Computed values

## Sn5Si7 (space group Cm), As substituting for Si (site 2 of 7), 4.76% As
r2SCAN meta-GGA results
lattice parameter a: 18.09 Å
b: 4.204 Å
c lattice constant: 8.373 Å
average distance from the dopant site to its 4 nearest neighbors: 2.681 Å
relative change in volume per atom: 0.376 %

## tetragonal CaMgHf2P4 (space group P4/mmm), substitutional Au impurity at the Mg site, 1 out of 8
DFT (PBE) results
lattice parameter a: 5.385 Å
c lattice constant: 5.353 Å
average distance from the dopant site to its 6 nearest neighbors: 2.557 Å
relative change in volume per atom: 0.078 %

## rhombohedral AlIr (space group R-3m)
DFT-LDA results
lattice parameter a: 2.808 Å
c lattice constant: 12.11 Å
crystal density: 13.20 g cm⁻³
mean nearest-neighbour distance: 2.589 Å
minimum interatomic distance: 2.589 Å
measured: AlIr (Pm-3m): density = 13.709 g/cm³ (X-ray)

## Ge3Si7 (space group Cm), In substituting for Ge (site 2 of 3), 11.1% In
DFT (PBE) results
lattice parameter a: 13.14 Å
b: 3.910 Å
c lattice constant: 9.700 Å
average distance from the dopant site to its 4 nearest neighbors: 2.583 Å
relative change in volume per atom: 1.431 %

## rhombohedral ordered Mg0.5Zn0.5Te (space group R3m), substitutional Ga impurity at the Zn site (site 1 of 2), 1 out of 8
r2SCAN meta-GGA results
lattice parameter a: 4.466 Å
c lattice constant: 43.77 Å
average distance from the dopant site to its 4 nearest neighbors: 2.797 Å
relative change in volume per atom: 1.255 %

## trigonal Ga2AlSb3 (space group P3m1)
DFT (PBE) results
lattice parameter a: 4.403 Å
c lattice constant: 10.75 Å

## 2H-BaCoO3
DFT (PBEsol) results
lattice parameter a: 5.626 Å
c lattice constant: 4.703 Å
measured: a = 5.652, c = 4.763 Å (2H-BaNiO3 type)

## tetragonal MnFeCoNi5 (space group P4/mmm)
DFT (PBEsol) results
lattice parameter a: 3.482 Å
c lattice constant: 7.056 Å

## monoclinic ordered Sc2Se0.5Te2.5 (space group Cm)
rVV10 results
lattice parameter a: 14.92 Å
b: 3.902 Å
c lattice constant: 10.19 Å
crystal density: 5.067 g cm⁻³
mean nearest-neighbour distance: 2.824 Å
lattice parameter β (conventional cell): 97.85 degrees

## Ag9Au5 (space group P3m1), Hg substituting for Au (site 4 of 5), 6.67% Hg
DFT (PBEsol) results
remark: doubtful: differences from other cells or methods may come from unequal k-meshes, smearings or other settings
lattice parameter a: 2.858 Å
c lattice constant: 33.36 Å
average distance from the dopant site to its 12 nearest neighbors: 2.919 Å
relative change in volume per atom: 0.289 %

## InI, slab model of the (010) surface, around 12 Å in thickness
DFT (PBEsol) results
lattice parameter a: 4.690 Å
b: 4.744 Å
mean nearest-neighbour distance: 3.191 Å
distance between the outermost atomic planes: 9.875 Å

## orthorhombic NbTiGe2 (space group Cmmm)
DFT (PBE) results
lattice parameter a: 3.646 Å
b: 4.756 Å
c lattice constant: 7.662 Å
crystal density: 7.149 g cm⁻³
mean nearest-neighbour distance: 2.627 Å
minimum interatomic distance: 2.610 Å